* AlB₂N₃ in Cmc2₁, No. 36, +2% biaxial strain in the (001) plane: DFT (r2SCAN) distance from boron to the furthest atom in its first coordination sphere 1.669 Å, perpendicular strain ε⊥ along the (001) normal -1.111 %
* B₄P₃Sb in Amm2, No. 38, +0.75% uniaxial strain along [100]: DFT (r2SCAN) distance from boron to the furthest atom in its first coordination sphere 2.190 Å, mean transverse strain ε_trans -0.091 %
* TiAgB in Cmcm, No. 63, +2.4% biaxial strain in the (100) plane: DFT (r2SCAN) distance from boron to the furthest atom in its first coordination sphere 1.789 Å, perpendicular strain ε⊥ along the (100) normal -2.392 %
* AlBN2 in Pm, +1.2% biaxial strain in the (100) plane: r²SCAN+rVV10 distance from boron to the furthest atom in its first coordination sphere 1.368 Å, perpendicular strain ε⊥ along the (100) normal -0.546 %